HSE06 hybrid DFT run on 3C-SiC in F-43m, Ni on Si's site, 3C polytype, charge +1, spin 1/2, about C3v symmetry, nucleus: Si with 4 C at 1.88 to 1.89 Å, 3.07 Å from the atom with the most spin, mean of 3 alike (remark: the isotropic part lacks core polarization) finished: Fermi-contact hyperfine coupling a for silicon-29 = 11.6 MHz, axial spin-dipolar term b of the ²⁹Si A-tensor (A∥ = a_iso + 2b) = 0.21 MHz
r²SCAN on HSE06 geometries run on diamond cubic Si in Fd-3m, interstitial Mg, charge +1, spin 1/2, about Td symmetry, nucleus: Si with 4 Si at 2.36 Å, 4.73 Å from the atom with the most spin, mean of 4 alike (remark: probably depends on the cell's size; sensitive to the k-mesh; the isotropic part lacks core polarization) finished: Fermi-contact hyperfine coupling a for silicon-29 = -25.4 MHz, axial spin-dipolar term b of the ²⁹Si A-tensor (A∥ = a_iso + 2b) = -0.47 MHz